crystal & case & method & remark & energy relative to AbC AbbA stacking [meV per unit cell] & d_int (distance between the layers' facing atomic planes) [angstrom] & electrostatic potential offset between vacuum plateaus (top minus bottom) [mV] \\
\hline
bilayer of GaSe-type GaInS2 (S-In-Ga-S from the bottom) on SnSe2 in AbC CaaC stacking & sites labeled bottom to top, uppercase for anions and lowercase for cations, strained to the same lattice parameter & r2SCAN+rVV10 & not checked against measurements & 72.01 & 3.800 & 340.1 \\